Computed values

r2SCAN predicts that a CaV4O11(100) slab in C2/m has a surface energy σ of 0.15 J/m².

r2SCAN gives a Ca6CBi2(111) slab in P4/mmm a surface energy σ of 0.77 J/m².

r2SCAN gives a PbCuScS3(010) slab in Cmcm (remark: may be polar) a surface energy σ of 1.03 J/m².

r2SCAN predicts that the (210) surface of Ra2HfTiO6 in Fm-3m has a surface energy σ of 1.04 J/m².

r2SCAN predicts that a Fe2Co(110) slab in I4/mmm has a surface energy σ of 2.69 J/m².

r2SCAN gives a NaBaMgGeN3(100) slab in C2/m a surface energy σ of 0.88 J/m².

r2SCAN predicts that a molybdenum oxide tetrafluoride(130) slab in I4 has a surface energy σ of 0.06 J/m².

r2SCAN gives a Rb6BaBi7O21(13-41) slab in R-3 a surface energy σ of 0.90 J/m².